m-ZrO2(-111) fluorinated to 18.0 F per nm², ligand transfer F* + Ga(NMe2)3 → NMe2* + GaF(NMe2)2, which hands NMe2 to a top Zr atom (originally bonded to 5 F and 3 O), 1.33 nm² surface cell; RPBE//r2SCAN+rVV10 (remark: not checked against measurements; the starting site has a lower form; the surface is metastable, as it has a lower form); energy of adsorption before the reaction step (negative if bound): 0.65 eV; energy change of reaction, separated reactants to products after desorption: 0.39 eV; reaction energy with products still adsorbed, relative to the separated reactants: 0.26 eV; energy of the desorbed gaseous product relative to its adsorbed state: 0.13 eV; E_rxn for the most stable form of the surface found, isolated reactants to isolated products: 0.34 eV
β-Si3N4(0001) bearing 6.0 NH2 groups and 6.0 NH groups per nm², reaction N-Hf(NEtMe)3* + N2H4 → N-Hf(NEtMe)2(NHNH2)* + HNEtMe (co-reactant's ligand exchange; following N-H* + Hf(NEtMe)4 → N-Hf(NEtMe)3* + HNEtMe; the grafted Hf is bonded to one NH and one NH2 of the surface), 1.50 nm² surface cell; r2SCAN+rVV10 (remark: not checked against measurements); energy of adsorption before reaction, with negative values for bound states: -0.85 eV; energy change on going from the separated reactants to the separated products: -0.17 eV; ΔE_rxn from the separated reactants to the separated products, at the most favourable site found: -0.48 eV; energy change from separated reactants to products still adsorbed on the surface: -0.36 eV; energy needed to release the adsorbed product into the gas phase: 0.19 eV
otherwise Cl-terminated Si(001)-(2×1), reaction SiH2Br2(g) → SiH2Br* + Br* (dissociative adsorption) at the two atoms of one dimer (bare Si and bare Si), 2.36 nm² supercell; HSE06-D3(BJ)//r2SCAN+rVV10 (remark: not checked against measurements); energy change on reactant adsorption (adsorbed minus separated): -1.00 eV; ΔE_rxn (separated reactants → product): -2.63 eV
H-covered GaN(0001) surface, reaction NH3(g) + H* → NH2* + H2(g) (exchange with a surface group; the molecule's H atom bonds to the surface group's H atom, and the rest of the molecule stays on the surface) at a surface Ga atom, θ(H) = 3/4, in-plane cell area 1.05 nm²; ωB97M-V//r2SCAN+rVV10 (remark: not checked against measurements); energy of adsorption before reaction, with negative values for bound states: -2.02 eV; energy change on going from the separated reactants to the separated products: -0.40 eV; energy change from separated reactants to products still adsorbed on the surface: -0.65 eV; energy needed to release the adsorbed product into the gas phase: 0.24 eV
bare amorphous HfO2, ligand transfer O* + NbF5 → O-NbF4* + F*, which hands F to a top Hf atom (originally bonded to 5 O), 1.19 nm² cell; rev-vdW-DF2//r2SCAN+rVV10 (remark: not checked against measurements; a ligand has nearly transferred in the adsorbed state; one patch of a glass that a learned potential made); energy of adsorption before the reaction step (negative if bound): -2.98 eV
amorphous SiO2 with an OH coverage of 4.1 nm⁻², etch step (*O)3Si(OH) + HF(g) → (*O)3SiF + H2O(g) (HF replacing OH), one Si at the site coordinated before the step to O at 1.60, 1.63, 1.64 and 1.64 Å, 1.45 nm² simulation cell; rev-vdW-DF2//r2SCAN+rVV10 (remark: not checked against measurements; one patch of a glass that a learned potential made; one site of one small amorphous model; the surface is metastable, as it has a lower form); energy of adsorption before the reaction step (negative if bound): -0.52 eV; energy change of reaction, separated reactants to products after desorption: -0.23 eV; ΔE (separated reactants → separated products, best site): -0.27 eV; reaction energy with products still adsorbed, relative to the separated reactants: -0.44 eV; energy of the desorbed gaseous product relative to its adsorbed state: 0.20 eV
Ru(0001), with a quarter layer of O in hcp hollows (2×2), reaction RuCp2 → C10H9Ru* + H* (dissociative adsorption), 1.01 nm² cell; RPBE//r2SCAN+rVV10 (remark: not checked against measurements); energy of adsorption before reaction, with negative values for bound states: 0.52 eV; ΔE_rxn from the separated reactants to the product: 1.02 eV; E(product, best site found) − E(separated reactants): 0.84 eV
hydroxylated wurtzite ZnO(0001), with 5.6 bridging OH per nm², reaction O-H* + SiH3(NiPr2) → O-SiH3* + HNiPr2 (first ligand exchange), 1.08 nm² cell; RPBE//r2SCAN+rVV10 (remark: not checked against measurements; other bonds change too; the polar slab has an unscreened field); energy of adsorption before reaction, with negative values for bound states: -0.03 eV
α-phase Al2O3(0001) surface after hydroxylation, with an areal density of bridging OH of 15.3 nm⁻², reaction O-MoCl4* + H2O → O-MoCl3(OH)* + HCl (co-reactant's ligand exchange; following O-H* + MoCl5 → O-MoCl4* + HCl; the grafted Mo is bonded to one O of the surface), 1.37 nm² surface cell; ωB97M-V//r2SCAN+rVV10 (remark: not checked against measurements); energy of adsorption before reaction, with negative values for bound states: -0.72 eV; energy change on going from the separated reactants to the separated products: 0.26 eV; energy change from separated reactants to products still adsorbed on the surface: -0.19 eV; energy needed to release the adsorbed product into the gas phase: 0.45 eV
germanium (100) surface in the 2×1 reconstruction with one hydrogen atom at each end of every dimer, etch step (*Ge)2(*GeH)GeF + HF(g) → (*Ge)(*GeH)GeF2 + *GeH (HF breaking the Ge-Ge back bond), 1.28 nm² surface cell; HSE06-D3(BJ)//r2SCAN+rVV10 (remark: not checked against measurements); energy change on adsorption of the intact reactant (negative if bound): -0.48 eV; reaction energy ΔEr (product relative to isolated reactants): 0.21 eV
bare Si(001)-2×1 surface with one C atom occupying the closest equivalent top-layer position that has no bond to the site, reaction BH3(g) → BH2* + H* (dissociative adsorption) at the two atoms of one dimer (bare Si and bare Si), 2.36 nm² surface cell; r2SCAN+rVV10 (remark: not checked against measurements); energy of adsorption before reaction, with negative values for bound states: -2.22 eV; ΔE_rxn from the separated reactants to the product: -2.18 eV
bare rutile TiO2(110), ligand transfer O* + NbF5 → O-NbF4* + F*, which hands F to a top Ti atom (originally bonded to 5 O), 1.15 nm² cell; RPBE//r2SCAN+rVV10 (remark: not checked against measurements; sensitive to the slab's thickness); energy of adsorption before the reaction step (negative if bound): 0.04 eV; ΔE from the separated reactants to the product: -0.28 eV; best-site reaction energy, ΔEr, with the separated reactants as the zero of energy: -0.64 eV
SnF4(001), ligand transfer F* + TiCl4 → Cl* + TiFCl3, which hands Cl to a top Sn atom (originally bonded to 6 F), 1.65 nm² cell; ωB97M-V//r2SCAN+rVV10 (remark: not checked against measurements); energy of adsorption before the reaction step (negative if bound): -0.45 eV; energy change of reaction, separated reactants to products after desorption: -0.60 eV; reaction energy with products still adsorbed, relative to the separated reactants: -1.16 eV; energy of the desorbed gaseous product relative to its adsorbed state: 0.56 eV
H-passivated Si0.5Ge0.5(001)-2×1, except at the reaction site, reaction SiH2Cl2(g) → SiH2Cl* + Cl* (dissociative adsorption) at the two atoms of one dimer (bare Si and bare Si), 2.46 nm² surface cell; RPBE//r2SCAN+rVV10 (remark: not checked against measurements; one random arrangement of the alloy); energy of adsorption before reaction, with negative values for bound states: 0.25 eV; ΔE_rxn from the separated reactants to the product: -1.60 eV
(01-12) surface of α-AlF3 at its hexacoordinate site, ligand transfer F* + Zn(CH3)2 → CH3* + ZnF(CH3), which hands CH3 to a top Al atom (originally bonded to 6 F), 1.92 nm² surface cell; ωB97M-V//r2SCAN+rVV10 (remark: not checked against measurements); energy of adsorption before the reaction step (negative if bound): -1.09 eV; energy change of reaction, separated reactants to products after desorption: 0.96 eV; reaction energy with products still adsorbed, relative to the separated reactants: 0.42 eV; energy of the desorbed gaseous product relative to its adsorbed state: 0.54 eV
hydroxylated MgO(111) with 13.1 bridging OH groups nm⁻², reaction OH* + aniline → NHPh* + H2O (surface group's replacement), 0.91 nm² surface cell; ωB97M-V//r2SCAN+rVV10 (remark: not checked against measurements); energy of adsorption before reaction, with negative values for bound states: -0.59 eV
zinc-blende ZnS(110), with one H2S for each top Zn, a third of them split into SH and H, etch step *Zn + *SH + HBr(g) → *Zn-Br + H2S(g) (HBr turning SH into H2S), 1.22 nm² surface cell; r2SCAN+rVV10 (remark: not checked against measurements; the reference surface relaxed to a lower form); energy of adsorption before the reaction step (negative if bound): -0.40 eV; energy change of reaction, separated reactants to products after desorption: -0.57 eV; ΔE (separated reactants → separated products, best site): -0.59 eV
bare bixbyite In2O3(111), reaction HfCl4 → HfCl3* + Cl* (dissociative adsorption), 1.78 nm² cell; rev-vdW-DF2//r2SCAN+rVV10 (remark: not checked against measurements; other bonds change too); energy of adsorption before reaction, with negative values for bound states: -2.17 eV; ΔE_rxn from the separated reactants to the product: -2.26 eV
GaF3(01-12) at its sixfold site, ligand transfer F* + AlCl(CH3)2 → Cl* + AlF(CH3)2, which hands Cl to a top Ga atom (originally bonded to 6 F), 2.01 nm² cell; rev-vdW-DF2//r2SCAN+rVV10 (remark: not checked against measurements); energy of adsorption before the reaction step (negative if bound): -2.20 eV; energy change of reaction, separated reactants to products after desorption: -0.48 eV; reaction energy with products still adsorbed, relative to the separated reactants: -2.70 eV; energy of the desorbed gaseous product relative to its adsorbed state: 2.22 eV
clean InP(110), reaction Zn(CH3)2(g) → ZnCH3* + CH3* (dissociative adsorption; ZnCH3 goes to the P atom and CH3 to the In atom) at two top atoms that surface each other across a trough (bare In and bare P), 1.47 nm² cell; rev-vdW-DF2//r2SCAN+rVV10 (remark: not checked against measurements); energy of adsorption before reaction, with negative values for bound states: -0.63 eV; ΔE_rxn from the separated reactants to the product: -0.66 eV
H-covered silicon (001) surface with 2×1 periodicity, apart from the reaction site, containing one P atom in the nearest like top-layer site not bonded to the reaction site, reaction Ge2H6(g) → GeH3* + GeH3* (dissociative adsorption) at the two atoms of one dimer (bare Si and bare Si), bare P (no H), cell area 2.36 nm²; rev-vdW-DF2//r2SCAN+rVV10 (remark: not checked against measurements); energy of adsorption before reaction, with negative values for bound states: -0.55 eV; ΔE_rxn from the separated reactants to the product: -2.50 eV
AlN (10-10) surface, NH2:Al = 1:1 and H:N = 1:1 in the top layer, NH2 on Al and H on N, reaction N-H* + ZrCp(NMe2)3 → N-Zr(C5H5)(NMe2)2* + HNMe2 (first ligand exchange), 0.93 nm² surface cell; ωB97M-V//r2SCAN+rVV10 (remark: not checked against measurements); energy of adsorption before reaction, with negative values for bound states: -1.03 eV; energy change on going from the separated reactants to the separated products: -0.55 eV; ΔE_rxn from the separated reactants to the separated products, at the most favourable site found: -0.73 eV; energy change from separated reactants to products still adsorbed on the surface: -0.38 eV